First-principles data

At the PBEsol level, Pd8NiPt3 (space group P1) shows an average distance d$_{avg}$ from Pt to the 11 nearest atoms of 2.722 Å.